Relaxed structures from a DFT study of these cases:
- tetrakis(tert-butoxo)hafnium adsorbed on 4H-SiC(0001), with one H on each top Si atom
- the reaction Si-H* + Hf(OtBu)4 → Si-Hf(OtBu)3* + tBuOH (Hf(OtBu)4 = tetrakis(tert-butoxo)hafnium) on 4H-SiC(0001), with one H on each top Si atom
- the reaction Si-H* + Hf(OtBu)4 → Si-OtBu* + HfH(OtBu)3 (Hf(OtBu)4 = tetrakis(tert-butoxo)hafnium) on 4H-SiC(0001), with one H on each top Si atom

They can include metastable forms and reference structures, such as a clean host or a free molecule. Learned potentials proposed many of the starting structures, and made any amorphous part.

A slab (C92H74HfO4Si76), relaxed in r2SCAN+rVV10 with the first 57 atoms held:
247
Lattice="13.4033 0 0 -6.7016 11.6076 0 0 0 32.5" pbc="T T F"
H 0 0 6
H 5.291 0.611 6
H 10.582 1.222 6
H 2.469 1.833 6
H 7.76 2.444 6
H -0.353 3.055 6
H 4.938 3.666 6
H 10.229 4.276 6
H 2.116 4.887 6
H 7.407 5.498 6
H -0.705 6.109 6
H 4.585 6.72 6
H -3.527 7.331 6
H 1.764 7.942 6
H 7.054 8.553 6
H -1.058 9.164 6
H 4.233 9.775 6
H -3.88 10.386 6
H 1.411 10.997 6
C 0 0 7.098
C 5.291 0.611 7.098
C 10.582 1.222 7.098
C 2.469 1.833 7.098
C 7.76 2.444 7.098
C -0.353 3.055 7.098
C 4.938 3.666 7.098
C 10.229 4.276 7.098
C 2.116 4.887 7.098
C 7.407 5.498 7.098
C -0.705 6.109 7.098
C 4.585 6.72 7.098
C -3.527 7.331 7.098
C 1.764 7.942 7.098
C 7.054 8.553 7.098
C -1.058 9.164 7.098
C 4.233 9.775 7.098
C -3.88 10.386 7.098
C 1.411 10.997 7.098
Si 3.527 0.407 7.729
Si 8.818 1.018 7.729
Si 0.705 1.629 7.729
Si 5.996 2.24 7.729
Si 11.287 2.851 7.729
Si 3.174 3.462 7.729
Si 8.465 4.073 7.729
Si 0.353 4.684 7.729
Si 5.644 5.295 7.729
Si -2.469 5.906 7.729
Si 2.822 6.517 7.729
Si 8.113 7.128 7.729
Si 0 7.738 7.729
Si 5.291 8.349 7.729
Si -2.822 8.96 7.729
Si 2.469 9.571 7.729
Si -5.644 10.182 7.729
Si -0.353 10.793 7.729
Si 4.938 11.404 7.729
C 3.527 0.407 9.617
C 8.818 1.018 9.617
C 0.705 1.629 9.617
C 5.996 2.24 9.617
C 11.287 2.851 9.617
C 3.174 3.462 9.617
C 8.465 4.073 9.617
C 0.353 4.684 9.617
C 5.643 5.295 9.617
C -2.469 5.905 9.617
C 2.822 6.516 9.617
C 8.113 7.128 9.617
C 0 7.738 9.617
C 5.291 8.349 9.617
C -2.822 8.96 9.617
C 2.469 9.571 9.617
C -5.644 10.182 9.617
C -0.353 10.793 9.617
C 4.938 11.404 9.617
Si 0 0 10.246
Si 5.291 0.611 10.246
Si 10.581 1.222 10.246
Si 2.469 1.833 10.245
Si 7.76 2.444 10.245
Si -0.353 3.055 10.245
Si 4.938 3.666 10.246
Si 10.229 4.276 10.245
Si 2.116 4.887 10.246
Si 7.407 5.498 10.245
Si -0.705 6.109 10.246
Si 4.585 6.72 10.246
Si -3.527 7.331 10.245
Si 1.764 7.942 10.246
Si 7.054 8.553 10.245
Si -1.058 9.164 10.245
Si 4.232 9.775 10.246
Si -3.88 10.386 10.245
Si 1.411 10.997 10.245
C 0 0 12.129
C 5.291 0.611 12.129
C 10.581 1.222 12.129
C 2.469 1.833 12.129
C 7.76 2.443 12.129
C -0.353 3.055 12.129
C 4.938 3.666 12.129
C 10.229 4.276 12.129
C 2.116 4.887 12.13
C 7.407 5.498 12.129
C -0.705 6.109 12.129
C 4.585 6.72 12.13
C -3.527 7.331 12.128
C 1.764 7.942 12.129
C 7.054 8.553 12.128
C -1.058 9.164 12.129
C 4.232 9.775 12.129
C -3.88 10.386 12.128
C 1.411 10.997 12.129
Si 1.764 0.204 12.763
Si 7.054 0.814 12.764
Si 12.345 1.426 12.763
Si 4.233 2.036 12.764
Si 9.523 2.647 12.764
Si 1.411 3.258 12.764
Si 6.701 3.869 12.763
Si -1.411 4.48 12.764
Si 3.88 5.091 12.765
Si 9.171 5.702 12.762
Si 1.058 6.313 12.764
Si 6.349 6.924 12.763
Si -1.764 7.534 12.763
Si 3.527 8.145 12.764
Si -4.586 8.757 12.761
Si 0.706 9.367 12.762
Si 5.996 9.978 12.763
Si -2.116 10.59 12.763
Si 3.174 11.2 12.764
C 1.764 0.203 14.655
C 7.054 0.814 14.657
C 12.345 1.426 14.654
C 4.233 2.036 14.657
C 9.523 2.647 14.657
C 1.411 3.258 14.657
C 6.701 3.868 14.654
C -1.411 4.48 14.656
C 3.88 5.091 14.657
C 9.171 5.702 14.654
C 1.058 6.313 14.657
C 6.349 6.924 14.655
C -1.764 7.534 14.655
C 3.527 8.145 14.657
C -4.585 8.757 14.652
C 0.706 9.367 14.653
C 5.996 9.978 14.655
C -2.117 10.59 14.654
C 3.174 11.2 14.657
Si 0 0.001 15.27
Si 5.29 0.61 15.274
Si 10.582 1.222 15.272
Si 2.469 1.832 15.274
Si 7.759 2.444 15.272
Si -0.353 3.054 15.272
Si 4.939 3.666 15.272
Si 10.229 4.277 15.273
Si 2.116 4.887 15.274
Si 7.407 5.497 15.269
Si -0.706 6.109 15.274
Si 4.585 6.72 15.274
Si -3.528 7.332 15.269
Si 1.763 7.943 15.273
Si 7.056 8.553 15.269
Si -1.058 9.164 15.269
Si 4.233 9.774 15.274
Si -3.88 10.384 15.269
Si 1.41 10.996 15.272
H -0.003 0.005 16.757
H 5.288 0.608 16.765
H 10.585 1.221 16.763
H 2.47 1.833 16.764
H 7.758 2.447 16.764
H -0.354 3.05 16.764
H 4.942 3.666 16.763
H 10.228 4.279 16.764
H 2.113 4.887 16.765
H 7.407 5.493 16.756
H -0.707 6.107 16.764
H 4.584 6.721 16.765
H -3.534 7.337 16.759
H 1.76 7.946 16.764
H 7.064 8.554 16.76
H -1.053 9.166 16.755
H 4.235 9.773 16.765
H -3.88 10.377 16.76
H 1.405 10.992 16.763
H 8.978 6.083 18.748
H 6.625 7.02 18.694
H -1.973 7.696 18.676
H 6.438 9.991 18.745
H -4.946 11.514 18.711
H -2.25 10.216 18.761
H 0.733 1.325 19.004
H 8.354 4.444 19.009
H 5.934 5.41 18.961
H -0.229 7.849 18.954
H -0.514 10.433 19.049
H 5.352 11.359 19.051
C -1.201 7.767 19.445
C 1.294 0.521 19.487
C 8.663 5.365 19.509
C 6.329 6.299 19.458
C -1.479 10.264 19.533
C 5.991 10.611 19.526
H -1.218 6.848 20.034
H 2.087 0.963 20.092
H 9.52 5.146 20.149
H 5.535 6.743 20.062
H 5.372 9.972 20.158
H -1.697 11.114 20.184
C 7.525 5.95 20.341
C -1.47 8.971 20.345
C -6.318 11.27 20.362
O 7.984 7.14 20.944
O -2.743 8.805 20.928
O -5.535 10.252 20.942
H 6.764 4.036 21.025
H 12.569 1.309 21.079
H 0.571 9.168 21.056
C 7.113 4.981 21.445
C -0.225 0.497 21.484
C -0.435 9.047 21.463
Hf -4.551 8.732 21.569
H 6.309 5.414 22.043
H 0.565 0.929 22.101
H 7.962 4.779 22.102
H -0.462 8.134 22.061
H -0.652 9.893 22.117
H 5.847 11.479 22.118
O -4.545 8.729 23.495
H 6.368 9.342 24.168
H 7.107 6.942 24.316
H -5.933 10.641 24.647
C 8.319 8.662 24.799
C 7.141 9.629 24.884
H 8.703 6.543 24.97
C 7.859 7.229 25.054
H -3.65 10.076 25.575
H -3.137 8.385 25.687
C -3.989 9.06 25.783
H 6.703 9.629 25.884
H 7.425 7.127 26.051
H -4.354 9.018 26.811

A slab (C88H64HfO3Si76), relaxed in r2SCAN+rVV10 with the first 57 atoms held:
232
Lattice="13.4033 0 0 -6.7016 11.6076 0 0 0 32.5" pbc="T T F"
H 0 0 6
H 5.291 0.611 6
H 10.582 1.222 6
H 2.469 1.833 6
H 7.76 2.444 6
H -0.353 3.055 6
H 4.938 3.666 6
H 10.229 4.277 6
H 2.116 4.887 6
H 7.407 5.498 6
H -0.705 6.109 6
H 4.585 6.72 6
H -3.527 7.331 6
H 1.764 7.942 6
H 7.054 8.553 6
H -1.058 9.164 6
H 4.233 9.775 6
H -3.88 10.386 6
H 1.411 10.997 6
C 0 0 7.098
C 5.291 0.611 7.098
C 10.582 1.222 7.098
C 2.469 1.833 7.098
C 7.76 2.444 7.098
C -0.353 3.055 7.098
C 4.938 3.666 7.098
C 10.229 4.277 7.098
C 2.116 4.887 7.098
C 7.407 5.498 7.098
C -0.705 6.109 7.098
C 4.585 6.72 7.098
C -3.527 7.331 7.098
C 1.764 7.942 7.098
C 7.054 8.553 7.098
C -1.058 9.164 7.098
C 4.233 9.775 7.098
C -3.88 10.386 7.098
C 1.411 10.997 7.098
Si 3.527 0.407 7.729
Si 8.818 1.018 7.729
Si 0.705 1.629 7.729
Si 5.996 2.24 7.729
Si 11.287 2.851 7.729
Si 3.175 3.462 7.729
Si 8.465 4.073 7.729
Si 0.353 4.684 7.729
Si 5.644 5.295 7.729
Si -2.469 5.906 7.729
Si 2.822 6.517 7.729
Si 8.113 7.128 7.729
Si 0 7.738 7.729
Si 5.291 8.349 7.729
Si -2.822 8.96 7.729
Si 2.469 9.571 7.729
Si -5.644 10.182 7.729
Si -0.353 10.793 7.729
Si 4.938 11.404 7.729
C 3.527 0.407 9.616
C 8.818 1.018 9.617
C 0.705 1.629 9.616
C 5.996 2.24 9.616
C 11.287 2.851 9.616
C 3.174 3.462 9.617
C 8.465 4.073 9.617
C 0.353 4.684 9.616
C 5.643 5.295 9.617
C -2.468 5.905 9.617
C 2.822 6.517 9.616
C 8.112 7.127 9.616
C 0 7.738 9.616
C 5.29 8.349 9.616
C -2.821 8.96 9.617
C 2.469 9.571 9.616
C -5.644 10.182 9.616
C -0.353 10.793 9.616
C 4.938 11.404 9.617
Si 0 0 10.244
Si 5.292 0.611 10.244
Si 10.581 1.222 10.244
Si 2.469 1.833 10.243
Si 7.76 2.443 10.245
Si -0.353 3.055 10.244
Si 4.938 3.666 10.244
Si 10.229 4.277 10.245
Si 2.116 4.889 10.247
Si 7.407 5.498 10.245
Si -0.704 6.11 10.246
Si 4.584 6.721 10.246
Si -3.527 7.331 10.244
Si 1.764 7.942 10.248
Si 7.054 8.552 10.244
Si -1.057 9.163 10.247
Si 4.231 9.774 10.247
Si -3.88 10.385 10.244
Si 1.411 10.995 10.246
C 0 0 12.127
C 5.292 0.611 12.128
C 10.581 1.222 12.128
C 2.469 1.832 12.127
C 7.76 2.443 12.129
C -0.353 3.055 12.128
C 4.939 3.665 12.128
C 10.229 4.277 12.129
C 2.116 4.889 12.13
C 7.406 5.498 12.129
C -0.703 6.11 12.129
C 4.583 6.722 12.13
C -3.528 7.33 12.128
C 1.764 7.942 12.129
C 7.054 8.552 12.128
C -1.057 9.163 12.13
C 4.231 9.774 12.13
C -3.88 10.385 12.127
C 1.41 10.994 12.13
Si 1.764 0.203 12.76
Si 7.056 0.812 12.763
Si 12.345 1.425 12.76
Si 4.233 2.036 12.76
Si 9.524 2.648 12.762
Si 1.411 3.259 12.759
Si 6.702 3.869 12.762
Si -1.409 4.482 12.763
Si 3.881 5.092 12.76
Si 9.17 5.702 12.762
Si 1.061 6.32 12.775
Si 6.346 6.924 12.763
Si -1.763 7.533 12.76
Si 3.519 8.145 12.775
Si -4.586 8.756 12.76
Si 0.71 9.361 12.775
Si 5.995 9.978 12.759
Si -2.116 10.589 12.759
Si 3.173 11.2 12.76
C 1.41 3.254 14.65
C -2.12 10.592 14.65
C 1.764 0.203 14.655
C 7.055 0.814 14.658
C 12.344 1.425 14.653
C 4.233 2.037 14.653
C 9.523 2.648 14.656
C 6.702 3.869 14.656
C -1.411 4.48 14.658
C 3.882 5.092 14.651
C 9.17 5.701 14.656
C 1.061 6.315 14.662
C 6.348 6.923 14.658
C -1.763 7.532 14.652
C 3.523 8.146 14.663
C -4.585 8.756 14.653
C 0.707 9.363 14.663
C 6 9.98 14.65
C 3.172 11.201 14.652
Si -0.001 0 15.266
Si 5.29 0.611 15.266
Si 10.58 1.22 15.265
Si 2.469 1.833 15.265
Si 7.76 2.443 15.271
Si -0.353 3.054 15.266
Si 4.937 3.667 15.265
Si 10.229 4.277 15.271
Si 2.115 4.887 15.257
Si 7.406 5.498 15.27
Si -0.697 6.111 15.267
Si 4.579 6.726 15.268
Si -3.525 7.331 15.265
Si 7.055 8.553 15.266
Si -1.057 9.165 15.258
Si 4.233 9.773 15.258
Si -3.88 10.385 15.265
Si 1.408 10.988 15.268
Si 1.763 7.941 15.412
H 2.132 4.873 16.743
H -1.078 9.158 16.744
H 4.237 9.795 16.744
H 13.4 0.002 16.759
H 5.287 0.615 16.757
H 10.585 1.224 16.757
H 2.473 1.834 16.759
H 7.761 2.443 16.763
H -0.355 3.049 16.757
H 4.938 3.662 16.757
H 10.229 4.277 16.763
H 7.407 5.497 16.763
H -0.701 6.121 16.765
H 4.573 6.717 16.766
H -3.531 7.332 16.757
H 7.06 8.554 16.758
H -3.88 10.381 16.759
H 1.419 10.987 16.766
Hf 1.761 7.937 18.287
H 1.451 3.56 18.442
H 5.703 9.859 18.458
H -1.868 10.399 18.452
H -2.131 7.908 18.641
H 3.735 4.583 18.658
H 3.672 11.324 18.657
O 1.63 6.164 18.961
O 3.359 8.71 18.967
O 0.291 8.934 18.968
C 1.212 3.869 19.46
H 0.142 4.075 19.515
H 5.911 8.477 19.544
C 5.55 9.505 19.478
C -1.491 10.439 19.473
H -0.778 11.263 19.546
C 3.506 4.873 19.684
C -1.769 7.948 19.669
C 3.526 10.983 19.683
C 2.009 5.109 19.844
C -0.817 9.125 19.846
H 4.059 5.787 19.916
H -1.254 7.009 19.89
C 4.075 9.571 19.851
H 2.456 11 19.903
H 1.447 3.042 20.134
H -2.33 10.639 20.143
H 6.141 10.13 20.151
H -2.628 8.039 20.336
H 10.733 0.072 20.355
H 3.848 4.08 20.352
C 1.673 5.542 21.267
C 3.859 9.068 21.274
C -0.281 9.183 21.273
H 0.603 5.737 21.359
H 4.228 8.046 21.372
H 0.421 10.011 21.378
H 2.22 6.451 21.525
H 0.233 8.252 21.523
H 2.796 9.083 21.524
H 1.944 4.761 21.981
H -1.096 9.329 21.985
H 4.391 9.697 21.991

A slab (C80H46OSi76), relaxed in r2SCAN+rVV10 with the first 57 atoms held:
203
Lattice="13.4033 0 0 -6.7016 11.6076 0 0 0 32.5" pbc="T T F"
H 0 0 6
H 5.291 0.611 6
H 10.582 1.222 6
H 2.469 1.833 6
H 7.76 2.444 6
H -0.353 3.055 6
H 4.938 3.666 6
H 10.229 4.277 6
H 2.116 4.887 6
H 7.407 5.498 6
H -0.705 6.109 6
H 4.585 6.72 6
H -3.527 7.331 6
H 1.764 7.942 6
H 7.054 8.553 6
H -1.058 9.164 6
H 4.233 9.775 6
H -3.88 10.386 6
H 1.411 10.997 6
C 0 0 7.098
C 5.291 0.611 7.098
C 10.582 1.222 7.098
C 2.469 1.833 7.098
C 7.76 2.444 7.098
C -0.353 3.055 7.098
C 4.938 3.666 7.098
C 10.229 4.277 7.098
C 2.116 4.887 7.098
C 7.407 5.498 7.098
C -0.705 6.109 7.098
C 4.585 6.72 7.098
C -3.527 7.331 7.098
C 1.764 7.942 7.098
C 7.054 8.553 7.098
C -1.058 9.164 7.098
C 4.233 9.775 7.098
C -3.88 10.386 7.098
C 1.411 10.997 7.098
Si 3.527 0.407 7.729
Si 8.818 1.018 7.729
Si 0.705 1.629 7.729
Si 5.996 2.24 7.729
Si 11.287 2.851 7.729
Si 3.175 3.462 7.729
Si 8.465 4.073 7.729
Si 0.353 4.684 7.729
Si 5.644 5.295 7.729
Si -2.469 5.906 7.729
Si 2.822 6.517 7.729
Si 8.113 7.128 7.729
Si 0 7.738 7.729
Si 5.291 8.349 7.729
Si -2.822 8.96 7.729
Si 2.469 9.571 7.729
Si -5.644 10.182 7.729
Si -0.353 10.793 7.729
Si 4.938 11.404 7.729
C 3.527 0.408 9.616
C 8.818 1.017 9.617
C 0.705 1.629 9.616
C 5.996 2.241 9.616
C 11.287 2.85 9.616
C 3.174 3.463 9.617
C 8.465 4.073 9.615
C 0.353 4.684 9.617
C 5.643 5.296 9.617
C -2.468 5.906 9.617
C 2.821 6.517 9.618
C 8.113 7.128 9.616
C 0.001 7.739 9.618
C 5.291 8.349 9.617
C -2.821 8.961 9.617
C 2.469 9.57 9.618
C -5.643 10.182 9.615
C -0.353 10.793 9.617
C 4.938 11.403 9.617
Si 0 0 10.244
Si 5.29 0.611 10.243
Si 10.581 1.221 10.244
Si 2.469 1.833 10.244
Si 7.76 2.444 10.243
Si -0.353 3.054 10.243
Si 4.938 3.666 10.244
Si 10.228 4.276 10.243
Si 2.115 4.889 10.247
Si 7.407 5.498 10.243
Si -0.704 6.11 10.247
Si 4.584 6.721 10.247
Si -3.527 7.331 10.244
Si 1.764 7.942 10.25
Si 7.055 8.554 10.243
Si -1.056 9.164 10.247
Si 4.232 9.773 10.247
Si -3.88 10.386 10.244
Si 1.411 10.995 10.247
C 0 0 12.128
C 5.289 0.611 12.125
C 10.581 1.221 12.128
C 2.469 1.833 12.128
C 7.76 2.445 12.125
C -0.352 3.053 12.125
C 4.938 3.666 12.127
C 10.228 4.276 12.125
C 2.114 4.89 12.132
C 7.408 5.498 12.125
C -0.703 6.11 12.132
C 4.584 6.722 12.132
C -3.527 7.331 12.127
C 1.763 7.942 12.135
C 7.055 8.554 12.125
C -1.055 9.165 12.132
C 4.231 9.772 12.132
C -3.88 10.386 12.128
C 1.41 10.995 12.131
Si 1.764 0.204 12.762
Si 7.053 0.816 12.757
Si 12.345 1.425 12.762
Si 4.232 2.037 12.761
Si 9.523 2.647 12.76
Si 1.41 3.259 12.762
Si 6.702 3.87 12.76
Si -1.411 4.478 12.757
Si 3.879 5.091 12.763
Si 9.171 5.702 12.76
Si 1.059 6.317 12.777
Si 6.351 6.925 12.757
Si -1.763 7.536 12.763
Si 3.523 8.145 12.778
Si -4.585 8.757 12.761
Si 0.708 9.365 12.777
Si 5.996 9.978 12.761
Si -2.116 10.59 12.761
Si 3.175 11.2 12.763
C 7.051 0.819 14.643
C -1.413 4.475 14.643
C 6.355 6.925 14.642
C 1.764 0.204 14.654
C 12.345 1.425 14.655
C 4.232 2.037 14.654
C 9.522 2.647 14.653
C 1.41 3.259 14.653
C 6.701 3.871 14.653
C 3.88 5.09 14.653
C 9.172 5.701 14.653
C 1.06 6.322 14.676
C -1.764 7.536 14.654
C 3.519 8.143 14.677
C -4.585 8.757 14.654
C 0.712 9.362 14.675
C 5.997 9.978 14.652
C -2.116 10.59 14.652
C 3.175 11.201 14.654
Si 0 -0.001 15.269
Si 5.292 0.611 15.265
Si 10.581 1.221 15.269
Si 2.468 1.834 15.269
Si 7.758 2.443 15.266
Si -0.354 3.056 15.266
Si 4.938 3.666 15.269
Si 10.23 4.275 15.266
Si 2.116 4.887 15.272
Si 7.408 5.5 15.265
Si -0.712 6.103 15.264
Si 4.595 6.717 15.263
Si -3.526 7.331 15.269
Si 1.763 7.943 15.34
Si 7.054 8.552 15.265
Si -1.058 9.165 15.273
Si 4.233 9.775 15.273
Si -3.878 10.386 15.269
Si 1.408 11.005 15.264
H -0.766 6.066 16.745
H 4.656 6.689 16.743
H 1.401 11.068 16.745
H 5.298 0.609 16.757
H 10.581 1.222 16.76
H 2.467 1.835 16.76
H 7.756 2.439 16.757
H -0.355 3.063 16.757
H 4.938 3.667 16.76
H 10.236 4.276 16.757
H 2.125 4.854 16.763
H 7.404 5.505 16.756
H -3.527 7.33 16.76
H 7.048 8.546 16.757
H -1.091 9.175 16.762
H 4.258 9.799 16.763
H -3.878 10.387 16.76
H 6.701 11.605 16.76
O 1.753 7.952 16.945
C 1.766 7.941 18.39
H 0.715 6.055 18.513
H 3.222 6.346 18.503
H -0.342 7.48 18.54
H 3.925 7.974 18.508
H 0.658 9.792 18.542
H 2.42 9.998 18.528
C 0.614 7.078 18.878
C 3.092 7.368 18.862
C 1.603 9.369 18.884
H 0.613 7.057 19.969
H 3.114 7.355 19.954
H 1.611 9.379 19.975

A molecule (C12H28HfO3), relaxed in r2SCAN+rVV10:
44
C12H28HfO3
H 0.98 2.204 -2.272
Hf 0.451 0.973 -0.992
C -2.906 -0.225 0.508
C -2.789 0.528 -0.814
C -3.709 1.743 -0.829
C -3.086 -0.396 -1.99
O -1.455 0.992 -0.941
H -2.65 0.435 1.339
H -3.922 -0.594 0.661
H -2.224 -1.078 0.517
H -4.753 1.44 -0.738
H -3.465 2.409 0
H -3.585 2.294 -1.762
H -2.966 0.144 -2.93
H -2.395 -1.242 -1.986
H -4.106 -0.782 -1.937
C 3.019 -2.027 -0.903
C 1.598 -2.063 -1.454
C 1.573 -2.648 -2.861
C 0.677 -2.848 -0.524
O 1.118 -0.731 -1.528
H 3.661 -1.438 -1.559
H 3.025 -1.57 0.088
H 3.433 -3.034 -0.823
H 2.201 -2.052 -3.524
H 0.555 -2.642 -3.253
H 1.941 -3.675 -2.861
H 1 -3.887 -0.438
H 0.681 -2.402 0.473
H -0.344 -2.834 -0.909
C 0.235 2.756 2.477
C 1.292 1.733 2.074
C 1.044 0.397 2.768
C 2.694 2.249 2.376
O 1.198 1.527 0.674
H 0.265 2.947 3.551
H 0.404 3.696 1.951
H -0.76 2.388 2.217
H 1.114 0.499 3.852
H 1.781 -0.338 2.44
H 0.047 0.025 2.52
H 2.819 2.429 3.445
H 2.872 3.182 1.841
H 3.439 1.52 2.056

A slab (C80H46OSi76), relaxed in r2SCAN+rVV10 with the first 57 atoms held:
203
Lattice="13.4033 0 0 -6.7016 11.6076 0 0 0 32.5" pbc="T T F"
H 0 0 6
H 5.291 0.611 6
H 10.582 1.222 6
H 2.469 1.833 6
H 7.76 2.444 6
H -0.353 3.055 6
H 4.938 3.666 6
H 10.229 4.276 6
H 2.116 4.887 6
H 7.407 5.498 6
H -0.705 6.109 6
H 4.585 6.72 6
H -3.527 7.331 6
H 1.764 7.942 6
H 7.054 8.553 6
H -1.058 9.164 6
H 4.233 9.775 6
H -3.88 10.386 6
H 1.411 10.997 6
C 0 0 7.098
C 5.291 0.611 7.098
C 10.582 1.222 7.098
C 2.469 1.833 7.098
C 7.76 2.444 7.098
C -0.353 3.055 7.098
C 4.938 3.666 7.098
C 10.229 4.276 7.098
C 2.116 4.887 7.098
C 7.407 5.498 7.098
C -0.705 6.109 7.098
C 4.585 6.72 7.098
C -3.527 7.331 7.098
C 1.764 7.942 7.098
C 7.054 8.553 7.098
C -1.058 9.164 7.098
C 4.233 9.775 7.098
C -3.88 10.386 7.098
C 1.411 10.997 7.098
Si 3.527 0.407 7.729
Si 8.818 1.018 7.729
Si 0.705 1.629 7.729
Si 5.996 2.24 7.729
Si 11.287 2.851 7.729
Si 3.174 3.462 7.729
Si 8.465 4.073 7.729
Si 0.353 4.684 7.729
Si 5.644 5.295 7.729
Si -2.469 5.906 7.729
Si 2.822 6.517 7.729
Si 8.113 7.128 7.729
Si 0 7.738 7.729
Si 5.291 8.349 7.729
Si -2.822 8.96 7.729
Si 2.469 9.571 7.729
Si -5.644 10.182 7.729
Si -0.353 10.793 7.729
Si 4.938 11.404 7.729
C 3.527 0.407 9.615
C 8.817 1.017 9.618
C 0.705 1.629 9.615
C 5.996 2.241 9.616
C 11.286 2.851 9.616
C 3.174 3.463 9.617
C 8.465 4.073 9.617
C 0.353 4.684 9.617
C 5.643 5.296 9.618
C -2.468 5.906 9.618
C 2.821 6.517 9.618
C 8.113 7.127 9.616
C 0.001 7.738 9.618
C 5.291 8.349 9.617
C -2.821 8.96 9.617
C 2.468 9.57 9.618
C -5.644 10.182 9.615
C -0.353 10.793 9.617
C 4.937 11.403 9.617
Si 0 0 10.243
Si 5.291 0.612 10.243
Si 10.581 1.221 10.245
Si 2.469 1.833 10.243
Si 7.76 2.443 10.245
Si -0.354 3.054 10.243
Si 4.938 3.666 10.245
Si 10.229 4.277 10.245
Si 2.116 4.889 10.247
Si 7.407 5.499 10.245
Si -0.704 6.109 10.248
Si 4.584 6.722 10.248
Si -3.526 7.331 10.245
Si 7.055 8.552 10.244
Si -1.057 9.164 10.247
Si 4.231 9.773 10.247
Si -3.88 10.385 10.243
Si 1.41 10.995 10.248
Si 1.763 7.942 10.25
C 0 0.001 12.125
C 5.291 0.612 12.125
C 10.581 1.222 12.128
C 2.47 1.832 12.125
C 7.76 2.444 12.128
C -0.354 3.054 12.125
C 4.938 3.667 12.128
C 10.229 4.276 12.128
C 2.115 4.89 12.132
C 7.407 5.499 12.129
C -0.702 6.109 12.133
C 4.584 6.723 12.133
C -3.527 7.331 12.128
C 1.763 7.942 12.136
C 7.055 8.552 12.125
C -1.056 9.164 12.132
C 4.231 9.773 12.132
C -3.881 10.385 12.125
C 1.409 10.994 12.132
Si 1.763 0.204 12.759
Si 7.054 0.814 12.762
Si 12.345 1.425 12.761
Si 4.232 2.037 12.761
Si 9.523 2.647 12.763
Si 1.41 3.257 12.757
Si 6.702 3.869 12.763
Si -1.41 4.48 12.762
Si 3.88 5.092 12.763
Si 9.171 5.702 12.763
Si 1.06 6.316 12.778
Si 6.349 6.925 12.762
Si -1.763 7.534 12.763
Si 3.523 8.146 12.778
Si -4.585 8.756 12.761
Si 0.707 9.364 12.778
Si 5.998 9.978 12.757
Si -2.117 10.591 12.757
Si 3.173 11.2 12.763
C 1.409 3.254 14.643
C 6.001 9.979 14.643
C -2.119 10.593 14.643
C 1.764 0.204 14.651
C 7.053 0.815 14.653
C 12.344 1.425 14.654
C 4.232 2.038 14.654
C 9.523 2.647 14.655
C 6.702 3.869 14.656
C -1.411 4.479 14.653
C 3.881 5.092 14.654
C 9.171 5.702 14.656
C 1.063 6.32 14.676
C 6.349 6.925 14.653
C -1.764 7.534 14.654
C 3.518 8.147 14.677
C -4.585 8.757 14.654
C 0.709 9.36 14.676
C 3.173 11.202 14.654
Si 5.289 0.61 15.265
Si 10.581 1.221 15.27
Si 2.467 1.834 15.265
Si 7.759 2.443 15.27
Si -0.351 3.054 15.266
Si 4.938 3.666 15.27
Si 10.23 4.276 15.27
Si 2.116 4.879 15.264
Si 7.407 5.5 15.27
Si -0.706 6.109 15.273
Si 4.586 6.721 15.273
Si -3.527 7.331 15.27
Si 1.763 7.942 15.34
Si 7.054 8.555 15.265
Si -1.066 9.168 15.264
Si 4.24 9.78 15.264
Si -3.879 10.387 15.265
Si 1.41 10.997 15.273
Si -6.701 11.606 15.265
H 2.125 4.814 16.745
H -1.127 9.193 16.745
H 4.292 9.82 16.745
H 5.288 0.602 16.757
H 10.582 1.221 16.761
H 2.463 1.837 16.756
H 7.758 2.442 16.761
H -0.344 3.058 16.757
H 4.937 3.666 16.761
H 10.231 4.276 16.761
H 7.406 5.501 16.761
H -0.736 6.092 16.763
H 4.615 6.702 16.763
H -3.527 7.332 16.761
H 7.048 8.559 16.757
H -3.873 10.389 16.756
H 1.411 11.031 16.763
H 6.701 11.601 16.756
O 1.762 7.942 16.945
C 1.763 7.942 18.391
H 1.086 5.892 18.514
H 2.85 6.077 18.532
H -0.396 7.934 18.531
H 3.877 8.38 18.515
H 0.327 9.554 18.515
H 2.835 9.816 18.531
C 1.909 6.509 18.876
C 0.448 8.532 18.876
C 2.931 8.785 18.875
H 1.899 6.493 19.967
H 0.438 8.547 19.967
H 2.95 8.787 19.967
